Calculated properties

When the reaction Ge-O-H* + AlMe3 → Ge-O-AlMe2* + CH4 (next cycle's ligand exchange; following O-H* + GeCl4 → O-GeCl3* + HCl and then O-GeCl3* + H2O → O-GeCl2(OH)* + HCl and then O-GeCl2(OH)* + H2O → O-GeCl(OH)2* + HCl and then O-GeCl(OH)2* + H2O → O-Ge(OH)3* + HCl; the grafted Ge is bonded to one O of the surface) on α-cristobalite SiO2(101) at a hydroxyl coverage of 4.9 nm⁻² (one OH per silanol Si) (1.63 nm² cell) is calculated with HSE06-D3(BJ)//r2SCAN+rVV10, the computed gap of the thin slab with its surface states (before the step) is 7.57 eV, the highest occupied level of the slab (before the step, relative to vacuum) is -9.00 eV, the lowest unoccupied level of the slab (before the step, relative to vacuum) is -1.44 eV, the computed gap of the thin slab with its surface states (at the transition state) is 5.63 eV, the computed gap of the thin slab with its surface states (after the step, with any gaseous product gone) is 6.20 eV and the highest occupied level of the slab (after the step, with any gaseous product gone, relative to vacuum) is -7.64 eV. We ran HSE06-D3(BJ)//r2SCAN+rVV10 on the etch step (*Ge)(*Si)SiF2 + F2(g) → (*Ge)SiF3 + *SiF (F2 breaking the Si-Si back bond; once the site has reacted with 1 F2) on Si0.5Ge0.5(100)-(2×1), with one F on each dimer atom (at the Si that starts bonded to F at 1.59, F at 1.59, Si at 2.34 and Ge at 2.38 Å, whose 2.34 Å bond breaks, 1.22 nm² cell) (remark: its k-points omit Γ, so the gap may be too wide; one random arrangement of the alloy) and found that its computed gap of the thin slab with its surface states (before the step) is 1.90 eV, its highest occupied level of the slab (before the step, relative to vacuum) is -7.38 eV, its lowest unoccupied level of the slab (before the step, relative to vacuum) is -5.48 eV, its computed gap of the thin slab with its surface states (after the step, with any gaseous product gone) is 2.07 eV, its highest occupied level of the slab (after the step, with any gaseous product gone, relative to vacuum) is -7.44 eV and its lowest unoccupied level of the slab (after the step, with any gaseous product gone, relative to vacuum) is -5.38 eV.